Calculated properties

compound; space group; case; functional; remark; result
OH adlayer on the Al-terminated θ-CuAl2(001) surface; -; supercell area of 1.46 nm²; RPBE//rev-vdW-DF2; "not checked against measurements; the surface itself rearranges"; integral formation energy per adsorbate at 10.9 nm⁻², H2O(g)/H2(g) references -1.16 eV
the gas-phase protolysis Rh(CH2CHCH2)3 + HN(CH3)2 → Rh(CH2CHCH2)2(N(CH3)2) + CH3CHCH2; -; -; transition-state theory with Eckart tunneling on ωB97M-V//ωB97X-D3(BJ); this method missed its lab check on rates; "common logarithm of the limiting high-pressure reaction probability per collision at 100 °C -17.9; common logarithm of the limiting high-pressure reaction probability per collision at 200 °C -15.5; common logarithm of the limiting high-pressure reaction probability per collision at 300 °C -13.9; common logarithm of the limiting high-pressure reaction probability per collision at 400 °C -12.7"
amorphous InGaZnO4 with a low mass density of 4.75 g cm⁻³; -; "O vacancy holding one H (charge 0; as H on metal; the missing O was bonded to 1 In, 1 Ga and 1 Zn; nearest metals In at 1.7 Å, Zn at 2.2 Å, Zn at 3.2 Å, In at 3.4 Å and Ga at 3.4 Å)"; r²SCAN; "not checked against measurements; a learned potential made the glass; this form is never the stable one in HSE06"; "standard deviation of the full EPR spectrum due to In, Ga and H hyperfine splittings 568.4 mT; square root of the second central moment of the full EPR spectrum due to In, Ga and H hyperfine interactions without the nucleus contributing most 14.6 mT; spin participation ratio (as a fraction of a cell of about 170 atoms) 0.025"
polar orthorhombic (Pca21) Hf0.5Zr0.5O2 with B on 6.25% of the cation sites and compensating vacancies on 1.56% of the O sites; -; stress-free, one quasi-random Hf15Zr15B2O63 cell; LDA; not checked against measurements; average high-frequency dielectric constant ε_∞ 5.14
the gas-phase dissociative electron attachment e⁻ + AlCl2(hfac) → AlCl2 + hfac⁻; -; hfac: hexafluoroacetylacetonato; PBE0-D3(BJ)//ωB97X-D3(BJ); not checked against measurements; thermochemical threshold at 0 K 1.77 eV
otherwise clean GaN(10-10), strained by −3.0% in its plane; -; "reaction NH3(g) + CH3* → NH2* + CH4(g) (exchange with a surface group; the molecule's H atom bonds to the surface group's C atom, and the rest of the molecule stays on the surface) at a surface Ga atom, a neighbouring N bears H, 1.24 nm² cell"; r2SCAN+rVV10; -; "Bader partial charge of the reacting gallium atom at the transition state 1.68 e; Bader partial charge of the reacting carbon atom at the transition state -0.40 e; Bader partial charge of the reacting nitrogen atom at the transition state -1.28 e; Bader partial charge of the reacting hydrogen atom at the transition state 0.32 e"
diamond cubic silicon; -; B-F pair (B_Si–F_i), 0 charge state, slightly distorted from Cs to C1 symmetry; r²SCAN; -; "⟨d(F–Si)⟩ (defect F, 2 neighbors, 64-site cell, 1 k-point) 1.750 Å; ⟨d(B–Si)⟩ (defect B, 2 neighbors, 64-site cell, 1 k-point) 2.043 Å; net integrated spin magnetization 0 μB"
Cu (copper); Fm-3m; Al-P complex formed by replacing two Cu atoms with one Al and one P, supercell of 108 sites, pair distance 4.40 Å, ideal sites 4.37 Å apart, 2 shared host neighbours; r²SCAN; "this method missed its lab check on indium's pairs in Cu and Ag; may not be converged with the k-mesh"; E_bind (> 0 attractive, < 0 repulsive) -0.004 eV